Computed values

| Compound | Space group | Case | measured | Theory | Remark | Result |
|---|---|---|---|---|---|---|
| ZnC4O4·2H2O | C2/c | electrons | - | HSE06+SOC | The electrons are so heavy that they may hop rather than move in bands, which the calculation assumes | absolute Seebeck coefficient S(T = 600 K) at doping level N = 1e+18 cm⁻³ -829 uV/K; absolute Seebeck coefficient S(T = 600 K) at doping level N = 1e+19 cm⁻³ -631 uV/K; absolute Seebeck coefficient S(T = 600 K) at doping level N = 1e+20 cm⁻³ -432 uV/K; absolute Seebeck coefficient S(T = 600 K) at doping level N = 1e+21 cm⁻³ -232 uV/K |
| BiNi2ScO6 | R3 | - | - | r²SCAN+U and HSE06 | - | second-order elastic constant C11 286 GPa; second-order elastic constant C12 135 GPa; second-order elastic constant C13 119 GPa; second-order elastic constant C33 237 GPa; second-order elastic constant C44 88.0 GPa; second-order elastic constant C14 -4.7 GPa |
| Mg2Cu3SbO6 | R-3c | - | - | r²SCAN+SOC | The undoped crystal's own electrons and holes change the coefficient by 10 μV/K or more up to 10¹⁸ per cm³ at 900 K, and the second set's often at heavier doping and lower temperature too. Those values hang on the gap, and on giving electrons and holes the same relaxation time. r2SCAN usually makes a gap too narrow. HSE06 gives these bands a gap of 2.50 eV | σa/τ (undoped, 900 K) 0.0023 ×10¹⁸ per Ω m s; intrinsic c-axis conductivity per unit relaxation time (σc/τ) at T = 900 K 0.0026 ×10¹⁸ per Ω m s |
| strontium magnesium tantalate | P-3m1 | hole transport | - | r²SCAN+SOC | - | absolute Seebeck coefficient S(T = 900 K) at doping level N = 1e+18 cm⁻³ 835 uV/K; absolute Seebeck coefficient S(T = 900 K) at doping level N = 1e+19 cm⁻³ 637 uV/K; absolute Seebeck coefficient S(T = 900 K) at doping level N = 1e+20 cm⁻³ 438 uV/K; absolute Seebeck coefficient S(T = 900 K) at doping level N = 1e+21 cm⁻³ 240 uV/K |
| GaInZnSe4 | I-4 | - | - | DFT-r2SCAN | - | no 2.637; nc 2.621 |
| ZrZnSr2S5 | Cmc21 | - | - | DFT-r2SCAN | - | spontaneous electric polarisation (Ps) 27.7 μC cm⁻²; ferroelectric switching barrier (upper bound) 65.7 meV atom⁻¹; potential-well depth of the polar phase (upper limit) 65.7 meV atom⁻¹; upper bound on the ideal switching field 32.1 MV/cm; total-energy difference E(nonpolar reference) − E(polar) 65.7 meV atom⁻¹ |
| La2P3N7 | C2/c | holes | - | HSE06+SOC | - | absolute Seebeck coefficient S(T = 600 K) at doping level N = 1e+18 cm⁻³ 750 uV/K; absolute Seebeck coefficient S(T = 600 K) at doping level N = 1e+19 cm⁻³ 552 uV/K; absolute Seebeck coefficient S(T = 600 K) at doping level N = 1e+20 cm⁻³ 357 uV/K; absolute Seebeck coefficient S(T = 600 K) at doping level N = 1e+21 cm⁻³ 174 uV/K |
| ZnRbBP2O8 | P-1 | - | - | DFT-r2SCAN | - | Rb-projected mean phonon frequency 66 cm-1; Zn-projected mean phonon frequency 189 cm-1; B-projected mean phonon frequency 838 cm-1; P-projected mean phonon frequency 652 cm-1; O-projected mean phonon frequency 546 cm-1 |
| V2Ba3Se8 | R-3m | - | - | HSE06+SOC | - | intrinsic carrier density at 900 K 3.2e+16 per cm³ |
| lithium manganese orthosilicate | Pc | temperature: 300 K | - | r²SCAN+U | - | third-order anharmonic force in classically sampled thermal configurations as a percent of the harmonic force 17; four-phonon scattering as a percentage of all scattering of heat-carrying phonons 5; 100 × κC/(κP + κC) 4 |
| YTiSbO6 | P-31c | - | - | DFT-r2SCAN | - | wavenumber ν̃ of the most intense IR line 294 cm-1; maximum IR mode intensity 2765 km/mol; IR intensity summed over all modes 9898 km/mol; frequency of the highest polar LO mode 731 cm-1 |
| silver(I,III) oxide | P42/mmc | - | Ag2O2 (P21/c): formation enthalpy = -24.3 kJ/mol, or -0.063 eV/atom (single crystal, 298 K) | DFT-r2SCAN | - | enthalpy of formation -0.15 eV per atom |